Simulation summary

crystal, functional, density of states within about 0.4 eV of the Fermi energy [states/eV per atom]
spinel LiO4Ti2, DFT (LDA), 0.369